compound  system  method  highest harmonic wavenumber of the guest with the sheet frozen [cm⁻¹]  2nd highest harmonic normal-mode frequency of the guest with all host atoms fixed [cm⁻¹]
one Br atom on free-standing graphene with a six-atom hole (one ring) whose 6 rim atoms each carry one H  at the transition state for passing through  r2SCAN+rVV10  179  171